According to RPBE ΔSCF on r²SCAN+rVV10 geometries, a C atom (in C8H13Pt; bonded to H and 2 C, and to 3 Mo of the surface; one of 2 alike) of the adsorbed product of the step Pt(MeCp)Me3 → Pt(MeCp)Me2* + Me* on pristine Mo(110) (coverage 0.89 per nm²) (remark: not checked against measurements; the product may have lower forms) has a core-level C 1s binding-energy shift (relative to C bonded to H, 2 C and Pt in gaseous Pt(MeCp)Me3, C-C 1.43 Å, C-Pt 2.33 Å, after adding the adsorbate-free surface's work function) of -1.12 eV.
At the r²SCAN ΔSCF on r²SCAN+rVV10 geometries level, a C atom (in C8H11O2Si; bonded to H and 2 C; one of 5 alike) of the adsorbed product of the step O-H* + SiPh(OMe)3 → O-SiPh(OMe)2* + MeOH on hydroxylated monoclinic HfO2(-111) surface (2.3 terminal OH/nm², 2.3 bridging OH/nm²) (coverage 0.76 per nm²) (remark: not checked against measurements; the product may have lower forms) shows a core-level C 1s binding-energy shift (relative to C bonded to H and 2 C in gaseous SiPh(OMe)3, a mean over 2 such atoms) of -0.56 eV, an initial-state part of the C 1s shift (relative to C bonded to H and 2 C in gaseous SiPh(OMe)3, a mean over 2 such atoms) of 0.12 eV and a final-state (screening) part of the C 1s shift (relative to C bonded to H and 2 C in gaseous SiPh(OMe)3, a mean over 2 such atoms) of -0.68 eV.